cubic Sc₂O₃, hydrogen–magnesium complex (Hᵢ–Mg_Sc), C1-symmetric defect with net charge 0
functional: RPBE at r2SCAN's lattice
H–O bond length at the defect: 1.021 Å
H···O distance from the defect H atom to the nearest acceptor it points toward: 1.581 Å
Mg–H bond length at the defect: 2.027 Å

α-SnO (space group P4/nmm, no. 129), hydrogen in an interstitial position (Hᵢ), net charge +1, C1 with pseudo-Cs symmetry
functional: DFT (r2SCAN)
remark: the structure may be metastable in r2SCAN
H–O bond length at the defect: 0.987 Å
total spin magnetic moment: 0 μ_B

rutile SnO2 (space group P42/mnm), Zn on Sn's site next to interstitial H, charge -1, C1 symmetry
functional: PBEsol at r2SCAN's lattice
H–O bond length at the defect: 1.004 Å
H···O distance from the defect H atom to the nearest acceptor it points toward: 1.862 Å